First-principles data

| crystal | space group | system | method | remark | result |
|---|---|---|---|---|---|
| GaN | - | Re atom occupying a Ga lattice site, charge state +2, 2 unpaired electrons, free-carrier scattering neglected, defect concentration 1 × 10²⁰ cm⁻³, directionally averaged | HSE06 (partly with r²SCAN force constants) + T-matrix and Boltzmann transport | the same calculation in r2SCAN missed its lab check on dopants that give free carriers; the defect's scattering is probably a little low; leaves out scattering by the defect's spin or reorientation; from a small supercell, whose images affect the defect strongly | κ$_{lat}$ at 300 K with boundary scattering (L = 20 nm) 15.2 W/(m·K); κ$_{lat}$ at 300 K with boundary scattering (L = 100 nm) 29.4 W/(m·K); κ$_{lat}$ at 300 K with boundary scattering (L = 1000 nm) 48.9 W/(m·K) |
| 4H-SiC | P6$_{3}$mc | Ba atom occupying a C lattice site, hexagonal C position in the 4H lattice, charge q = +2, 2 unpaired e⁻, free-carrier scattering omitted, defects at 1E20/cm3, directional avg. | HSE06 (partly with r²SCAN force constants) + T-matrix and Boltzmann transport | the same calculation in r2SCAN missed its lab check on dopants that give free carriers; the defect's scattering is probably a little low; leaves out scattering by the defect's spin or reorientation; from a small supercell, whose images affect the defect strongly | κ$_{lat}$ at 300 K with boundary scattering (L = 20 nm) 23.5 W/(m·K); κ$_{lat}$ at 300 K with boundary scattering (L = 100 nm) 48.8 W/(m·K); κ$_{lat}$ at 300 K with boundary scattering (L = 1000 nm) 79.2 W/(m·K) |
| AlN | - | Au at an interstitial site, charge state +1, free-carrier scattering neglected, directionally averaged | PBEsol (partly with r²SCAN force constants) + T-matrix and Boltzmann transport | the same calculation in r2SCAN missed its lab check on dopants that give free carriers; the defect's scattering is probably a little low; rough, as an atom is too loosely held to be harmonic | lattice thermal conductivity at 300 K for a defect concentration of 1 × 10¹⁷ cm⁻³ 307 W/(m·K); κ$_{ph}$ (T = 300 K, n$_{def}$ = 1 × 10¹⁸ cm⁻³) 287 W/(m·K); lattice thermal conductivity (LTC) with 1 × 10^19 defects/cm^3 at T = 300 K 209 W/(m·K); lattice thermal conductivity at 300 K for a defect concentration of 1 × 10²⁰ cm⁻³ 75.1 W/(m·K) |
| corundum-type Ga$_{2}$O$_{3}$ | - | B atom occupying a Ga lattice site, off-centre B configuration, q = +4, n$_{def}$ = 1 × 10^20 cm^-3, phonon–electron scattering omitted, directional avg. | r²SCAN + T-matrix and Boltzmann transport | this method missed its lab check on dopants that give free carriers; the defect's scattering is probably a little low; rough, as an atom is too loosely held to be harmonic | lattice thermal conductivity at 300 K with defect scattering from force-constant changes only 9.33 W/(m·K) |
| cubic diamond (C) | - | Cu at an interstitial site, charge-neutral paramagnetic centers with 1 unpaired electron, N$_{def}$ = 1×10^20 cm^-3 | r²SCAN + T-matrix and Boltzmann transport | this method missed its lab check; leaves out scattering by the defect's spin or reorientation; rough, as its electronic state depends on the k-points; rough, as an atom is too loosely held to be harmonic; the force constants are rough | κ$_{lat}$ at 300 K with boundary scattering (L = 20 nm) 55.6 W/(m·K); κ$_{lat}$ at 300 K with boundary scattering (L = 100 nm) 125 W/(m·K); κ$_{lat}$ at 300 K with boundary scattering (L = 1000 nm) 199 W/(m·K) |
| wurtzite ZnO | P63mc | Cr on Zn's site, charge +2, 2 unpaired electrons, no free-carrier scattering, averaged over directions | HSE06 (partly with r²SCAN force constants) + T-matrix and Boltzmann transport | the same calculation in r2SCAN missed its lab check on dopants that give free carriers; the defect's scattering is probably a little low; leaves out scattering by the defect's spin or reorientation | lattice thermal conductivity at 300 K for a defect concentration of 1 × 10¹⁷ cm⁻³ 54.1 W/(m·K); κ$_{ph}$ (T = 300 K, n$_{def}$ = 1 × 10¹⁸ cm⁻³) 53.9 W/(m·K); lattice thermal conductivity (LTC) with 1 × 10^19 defects/cm^3 at T = 300 K 52.0 W/(m·K); lattice thermal conductivity at 300 K for a defect concentration of 1 × 10²⁰ cm⁻³ 40.6 W/(m·K); κ$_{L}$ at 300 K with 1 × 10²¹ defects/cm³ 19.9 W/(m·K) |
| InN | - | Y atom occupying an In lattice site, direction-averaged value for charge-neutral defects | HSE06 (partly with r²SCAN force constants) + T-matrix and Boltzmann transport | the same calculation in r2SCAN missed its lab check | lattice thermal conductivity at 300 K for a defect concentration of 1 × 10¹⁷ cm⁻³ 132 W/(m·K); κ$_{ph}$ (T = 300 K, n$_{def}$ = 1 × 10¹⁸ cm⁻³) 132 W/(m·K); lattice thermal conductivity (LTC) with 1 × 10^19 defects/cm^3 at T = 300 K 126 W/(m·K); lattice thermal conductivity at 300 K for a defect concentration of 1 × 10²⁰ cm⁻³ 96.7 W/(m·K); κ$_{L}$ at 300 K with 1 × 10²¹ defects/cm³ 43.7 W/(m·K) |
| GaInZnO$_{4}$ | R3m | B atom occupying an In lattice site, ordered supercell, q = +3, 1 unpaired electron, off-site B, no phonon–carrier scattering, 1×10²⁰ cm⁻³ | r²SCAN + T-matrix and Boltzmann transport | this method missed its lab check on dopants that give free carriers; the defect's scattering is probably a little low; leaves out scattering by the defect's spin or reorientation; the real, disordered material conducts heat much less well | κ$_{L}$ (⊥ c, 300 K) 16.2 W/(m·K); κ$_{ph}$(300 K) along c 11.8 W/(m·K) |
| MgO | - | Re atom occupying a Mg lattice site, defect conc. 1E20/cm3, q = +2, 3 unpaired e⁻, excl. free-carrier scattering | r²SCAN + T-matrix and Boltzmann transport | this method missed its lab check on dopants that give free carriers; leaves out scattering by the defect's spin or reorientation | κ$_{L}$ (300 K, defect mass perturbation only) 41.8 W/(m·K) |
| InAs | - | Nb atom occupying an In lattice site, +1 charge state with 1 unpaired e⁻, excluding scattering by free carriers | HSE06 (partly with r²SCAN force constants) + T-matrix and Boltzmann transport | the same calculation in r2SCAN missed its lab check on dopants that give free carriers; the defect's scattering is probably a little low; leaves out scattering by the defect's spin or reorientation; from a small supercell, whose images affect the defect strongly | lattice thermal conductivity at 300 K for a defect concentration of 1 × 10¹⁷ cm⁻³ 27.2 W/(m·K); κ$_{ph}$ (T = 300 K, n$_{def}$ = 1 × 10¹⁸ cm⁻³) 27.0 W/(m·K); lattice thermal conductivity (LTC) with 1 × 10^19 defects/cm^3 at T = 300 K 25.0 W/(m·K); lattice thermal conductivity at 300 K for a defect concentration of 1 × 10²⁰ cm⁻³ 16.8 W/(m·K); κ$_{L}$ at 300 K with 1 × 10²¹ defects/cm³ 7.78 W/(m·K) |
| zinc-blende Ge$_{0.5}$Si$_{0.5}$ | - | Rh atom occupying a Si lattice site, ordered host, 1×10²⁰ defects per cm³ in charge state 0, spin 2S = 1 | PBEsol (partly with r²SCAN force constants) + T-matrix and Boltzmann transport | the same calculation in r2SCAN missed its lab check; leaves out scattering by the defect's spin or reorientation; rough, as its electronic state depends on the k-points; the real, disordered material conducts heat much less well | κ$_{lat}$ at 300 K with boundary scattering (L = 20 nm) 6.65 W/(m·K); κ$_{lat}$ at 300 K with boundary scattering (L = 100 nm) 12.1 W/(m·K); κ$_{lat}$ at 300 K with boundary scattering (L = 1000 nm) 17.4 W/(m·K) |
| cubic BP | - | Ti at an interstitial site, defect conc. 1E20/cm3, q = +1, 3 unpaired e⁻, excl. free-carrier scattering | PBEsol (partly with r²SCAN force constants) + T-matrix and Boltzmann transport | the same calculation in r2SCAN missed its lab check on dopants that give free carriers; leaves out scattering by the defect's spin or reorientation | κ$_{lat}$ at 300 K with boundary scattering (L = 20 nm) 23.3 W/(m·K); κ$_{lat}$ at 300 K with boundary scattering (L = 100 nm) 49.6 W/(m·K); κ$_{lat}$ at 300 K with boundary scattering (L = 1000 nm) 98.7 W/(m·K) |
| InP | - | Cl atom occupying a P lattice site, q = 0, Cl displaced into an interstitial–vacancy-like geometry, n$_{def}$ = 1 × 10²⁰ cm⁻³ | r²SCAN + T-matrix and Boltzmann transport | this method missed its lab check; rough, as an atom is too loosely held to be harmonic | κ$_{L}$ (300 K, defect mass perturbation only) 63.9 W/(m·K); lattice thermal conductivity at 300 K with defect scattering from force-constant changes only 13.6 W/(m·K) |
| α-Al$_{2}$O$_{3}$ | R-3c | Fe at an interstitial site, charge state +1, 3 unpaired electrons, free-carrier scattering neglected, defect concentration 1 × 10²⁰ cm⁻³, directionally averaged | r²SCAN + T-matrix and Boltzmann transport | this method missed its lab check on dopants that give free carriers; the defect's scattering is probably a little low; leaves out scattering by the defect's spin or reorientation | κ$_{lat}$ at 300 K with boundary scattering (L = 20 nm) 10.5 W/(m·K); κ$_{lat}$ at 300 K with boundary scattering (L = 100 nm) 16.0 W/(m·K); κ$_{lat}$ at 300 K with boundary scattering (L = 1000 nm) 23.1 W/(m·K) |
| beta-Si$_{3}$N$_{4}$ | - | Hf atom occupying a Si lattice site, direction-averaged, q = -2, n$_{def}$ = 1e20 cm⁻³, carrier-phonon scattering not included | r²SCAN + T-matrix and Boltzmann transport | this method missed its lab check on dopants that give free carriers; this method makes the pure crystal's conductivity far too high | κ$_{L}$ (300 K, defect mass perturbation only) 69.0 W/(m·K) |
| rutile SnO$_{2}$ | - | C atom occupying an O lattice site, q = -1, spin 1/2, defects at 1×10²⁶ m⁻³, phonon-electron scattering omitted, mean over crystal directions | HSE06 (partly with r²SCAN force constants) + T-matrix and Boltzmann transport | the same calculation in r2SCAN missed its lab check on dopants that give free carriers; leaves out scattering by the defect's spin or reorientation | κ$_{L}$ (300 K, defect mass perturbation only) 47.6 W/(m·K) |
| ZnSe | - | Ge atom occupying a Zn lattice site, neutral point defects, number density 1·10²⁰ cm⁻³ | PBEsol (partly with r²SCAN force constants) + T-matrix and Boltzmann transport | the same calculation in r2SCAN missed its lab check; from a small supercell, whose images affect the defect strongly | κ$_{L}$ (300 K, defect mass perturbation only) 18.1 W/(m·K); lattice thermal conductivity at 300 K with defect scattering from force-constant changes only 9.87 W/(m·K) |
| BN | F-43m | Cu on B's site, charge -1, 1 unpaired electron, no free-carrier scattering | HSE06 (partly with r²SCAN force constants) + T-matrix and Boltzmann transport | the same calculation in r2SCAN missed its lab check on dopants that give free carriers; the defect's scattering is probably a little low; leaves out scattering by the defect's spin or reorientation; rough, as it's largely extrapolated to long waves; rough, as its electronic state depends on the k-points; the force constants are rough | κ$_{L}$ at 300 K with 1 × 10²¹ defects/cm³ 79.0 W/(m·K) |